Simulation summary

Crystal  Space group  System  Functional  Remark  Result
hydroxylated alpha-Al₂O₃ (0001) carrying 15.3 × 10¹⁴ bridging OH/cm²  -  band of the antisymmetric Hf-Cl stretch of Cl bonded to Hf (one mode per cell) at the reacting site before the step O-H* + O-HfCl3* → (O)2HfCl2* + HCl (earlier: HfCl4 binds at O-H and loses Cl as HCl), slab model with a cell area of 1.4 nm²  DFT (PBEsol)  -  average bond length for the stretching mode 2.405 Å
InGaZnO4  P2/m  Al on Ga's site next to interstitial O, Ga and Zn ordered in rows, charge +1, spin 1/2, about Cs symmetry, nucleus: Ga with 5 O at 1.89 to 2.06 Å, 4.28 Å from the atom with the most spin  r2SCAN on HSE06 geometries  the isotropic part lacks core polarization; in a test radical the isotropic part was over 25% off the all-electron value  A_iso(⁶⁹Ga) -2.55 MHz; b(⁶⁹Ga) (axial hf term, A∥ = a + 2b) 0.14 MHz
vapor-phase conversion of ReCl₅ and Si₂H₆ into ReHCl₄ and SiH₃SiH₂Cl by exchange of ligands  -  -  transition-state theory with Eckart tunneling on PW6B95-D3(BJ)//ωB97X-D3(BJ)  not checked against measurements; strong spin-orbit coupling is left out  decadic logarithm of the reaction rate constant in cm³ per molecule per second at 100 °C in the high-pressure limit -20.0; decadic logarithm of the reaction rate constant in cm³ per molecule per second at 200 °C in the high-pressure limit -18.8; decadic logarithm of the reaction rate constant in cm³ per molecule per second at 300 °C in the high-pressure limit -18.0; decadic logarithm of the reaction rate constant in cm³ per molecule per second at 400 °C in the high-pressure limit -17.4
NiSi(010) (clean surface, Pnma indexing, b = shortest axis)  -  surface Si atom (bonded to 4 Ni and Si, and to W of the adsorbate; 0.1 Å above the adsorbate-free surface's top heavy atom) beside reacted WCl6 (split into Cl4W (on Ni and Si) and 2 × Cl (on Si)), coverage 0.89 × 10¹⁴ cm⁻²  r2SCAN+rVV10  the thin slab distorts; the surface is metastable, as it has a lower form; other products may be lower  minimum bond distance r_min(Si–Ni) 2.35 Å; Si-Ni bond length (max) 2.43 Å; interatomic distance between bonded Si atoms 2.52 Å; length of the Si-W bond to the adsorbed species 2.42 Å
perovskite SrTiO3  -  (110) film clamped to the lattice of SrIrO3, space group Cc, pseudocubic axes a ≤ b  DFT (LDA)  not checked against measurements; the cell is polar, so this may be a frozen ferroelectric's response; omits the quantum motion that keeps real SrTiO3 non-polar  ionic polarization calculated from formal charges 9.4 μC/cm2
gas-phase dissociative electron attachment e⁻ + SnMe3(OCH2CF3) → SnMe2(OCH2CF3) + CH3⁻  -  -  ωB97M-V//ωB97X-D3(BJ)  not checked against measurements  thermodynamic threshold (T = 0 K) 2.92 eV
gas-phase reaction VCl4 → VCl3 + Cl  -  -  a collision-limit estimate on CCSD(T)//PBE0-D3(BJ)  not checked against measurements; the program warned about an electronic state  upper-limit estimate of log10(k_∞ / s⁻¹) at T = 200 °C -17.2; upper-limit estimate of log10(k_∞ / s⁻¹) at T = 300 °C -11.2; upper-limit estimate of log10(k_∞ / s⁻¹) at T = 400 °C -7.0
zinc-blende BP  F-43m  O on P's site  r2SCAN with HSE06 band edges  this method missed its lab check on levels  zero-phonon line energy E_ZPL for capture of an electron by the defect with charge +1 1.21 eV; d_FC (electron capture, initial charge state +1) 0.12 eV; mean phonon energy of the q → q − 1 electron-capture transition with q = +1 67 meV; lower-bound Huang-Rhys factor for capture of an electron by the defect with charge +1 1.8; classical barrier for nonradiative electron capture in the +1 charge state 2.52 eV; emission linewidth at 300 K for electron capture by the +1 charge state 0.23 eV